Ti2ReNi (Fm-3m)
functional: r2SCAN
maximum magnetic moment on an individual atom: 0.48 μ_B
volume magnetization μ0M: 0.00 T
unsigned degree of spin polarisation at EF: 0.0 %
energy of the lowest non-ferromagnetic order relative to the ferromagnetic state: -10.3 meV per magnetic atom

ReLiRbCl6 (Pmmm, no. 47)
functional: r²SCAN+rVV10
maximum magnetic moment on an individual atom: 1.70 μ_B
volume magnetization μ0M: 0.00 T
energy of the lowest non-ferromagnetic order relative to the ferromagnetic state: -67 meV per magnetic atom

ZnCoBa4As4 (P-1, no. 2)
functional: r2SCAN
maximum magnetic moment on an individual atom: 2.09 μ_B
volume magnetization μ0M: 0.00 T

Fe4MnYS4 (P2/m, no. 10)
functional: r2SCAN
maximum magnetic moment on an individual atom: 4.21 μ_B
volume magnetization μ0M: 1.17 T
unsigned degree of spin polarisation at EF: 98 %
energy of the lowest non-ferromagnetic order relative to the ferromagnetic state: 31 meV per magnetic atom

GaCr4S8 (F-43m)
functional: r2SCAN
maximum magnetic moment on an individual atom: 2.64 μ_B
volume magnetization μ0M: 0.53 T
unsigned degree of spin polarisation at EF: 100 %
energy of the lowest non-ferromagnetic order relative to the ferromagnetic state: 8 meV per magnetic atom

NbFeMnO6 (R3, no. 146)
functional: r²SCAN+U
maximum magnetic moment on an individual atom: 3.97 μ_B
volume magnetization μ0M: 0.23 T
energy of the lowest non-ferromagnetic order relative to the ferromagnetic state: -76 meV per magnetic atom

Fe2Co2Li3O8 (C2/m, no. 12)
functional: PBE+U
maximum magnetic moment on an individual atom: 3.89 μ_B
volume magnetization μ0M: 0.00 T
energy of the lowest non-ferromagnetic order relative to the ferromagnetic state: -28 meV per magnetic atom

CrAlMgO4 (Imma, no. 74)
functional: r²SCAN+U
maximum magnetic moment on an individual atom: 2.42 μ_B
volume magnetization μ0M: 0.00 T
energy of the lowest non-ferromagnetic order relative to the ferromagnetic state: -38 meV per magnetic atom

ScCrC2 (Pmmn)
functional: PBE
maximum magnetic moment on an individual atom: 0.63 μ_B
volume magnetization μ0M: 0.18 T
unsigned degree of spin polarisation at EF: 11 %
energy of the lowest non-ferromagnetic order relative to the ferromagnetic state: 4 meV per magnetic atom

VFeSiO5 (C2/c, no. 15)
functional: PBE+U
maximum magnetic moment on an individual atom: 3.90 μ_B
volume magnetization μ0M: 0.38 T
energy of the lowest non-ferromagnetic order relative to the ferromagnetic state: -139 meV per magnetic atom

RuNaO2 (Fd-3m, no. 227)
functional: r2SCAN
maximum magnetic moment on an individual atom: 0.69 μ_B
volume magnetization μ0M: 0.27 T
unsigned degree of spin polarisation at EF: 100 %
energy of the lowest non-ferromagnetic order relative to the ferromagnetic state: 50 meV per magnetic atom

Co2Cu4K3S6 (C2/m, no. 12)
functional: r2SCAN
maximum magnetic moment on an individual atom: 2.18 μ_B
volume magnetization μ0M: 0.00 T
unsigned degree of spin polarisation at EF: 0.0 %
energy of the lowest non-ferromagnetic order relative to the ferromagnetic state: -32.3 meV per magnetic atom

TcRuBiO6 (R3, no. 146)
functional: r2SCAN
maximum magnetic moment on an individual atom: 1.29 μ_B
volume magnetization μ0M: 0.00 T

CrAuS2 (R-3m, no. 166)
functional: r2SCAN
maximum magnetic moment on an individual atom: 2.74 μ_B
volume magnetization μ0M: 0.00 T
energy of the lowest non-ferromagnetic order relative to the ferromagnetic state: -5 meV per magnetic atom

Rh3MnN (Pm-3m, no. 221)
functional: r2SCAN
maximum magnetic moment on an individual atom: 4.34 μ_B
volume magnetization μ0M: 1.07 T
unsigned degree of spin polarisation at EF: 1 %
energy of the lowest non-ferromagnetic order relative to the ferromagnetic state: 50 meV per magnetic atom

CrSCl (chromium thiochloride) (P2/c, no. 13)
functional: r²SCAN+rVV10
maximum magnetic moment on an individual atom: 2.63 μ_B
volume magnetization μ0M: 0.00 T
energy of the lowest non-ferromagnetic order relative to the ferromagnetic state: -70 meV per magnetic atom